Calculated properties

When conduction electrons in cubic Sr2CoNbO6 [No. 225] is calculated with r2SCAN+U + spin-orbit coupling, the thermopower S with 1e+18 carriers/cm³ at 300 K is -660 μV/K, the thermopower S with 1e+19 carriers/cm³ at 300 K is -462 μV/K, the thermopower S with 1e+20 carriers/cm³ at 300 K is -264 μV/K and the thermopower S with 1e+21 carriers/cm³ at 300 K is -77 μV/K.